Crystal, Space group, System, Method, Remark, Result
tetragonal LaCoBC, P4/nmm, "neutral B-on-C antisite defect, 32-atom cell", GGA-PBEsol, -, DOS within ~0.4 eV of E_F 0.715 states/eV per atom; total magnetic moment per cell 0.000 μB; max. atomic spin moment m_s 0.000 μB
orthorhombic Ba2GaSe(100) surface, Cmcm, 9.4 Å film, SG4, doubtful: it includes the strain energy of another functional's geometry, surface formation energy 0.60 J m⁻²
monoclinic Mg3HgO2S2, C2, -, GGA-PBEsol, doubtful, average high-frequency dielectric constant 5.210; orientationally averaged refractive index in the long-wavelength limit 2.283
MgTiZn, P4/nmm, "Cu substituting for Mg, 1 in 8", r²SCAN, -, substitution energy E_sub 0.12 eV
hexagonal Ti3Ir2NiAl3, P-62m, "Si on the Al site, 1 in 9", r²SCAN, -, "unit cell dimension a 7.090 angstrom; lattice constant c 3.019 angstrom; doped-site bond distance d_avg, averaged over the 2 nearest neighbours 2.312 angstrom; relative change in mean atomic volume -0.709 %"
tetragonal La4YSn3, I4/mcm, -, MACE-MPA-0 (machine-learned potential), -, E_f -0.74 eV/atom
tetragonal Li2BaSiTe4, I-42m, -, GGA-PBEsol, -, incompressibility 29 GPa
orthorhombic Y6Au5Sn(010) surface, Cmmm, 7.6 Å film, HSE, doubtful: it includes the strain energy of another functional's geometry, surface formation energy 1.05 J m⁻²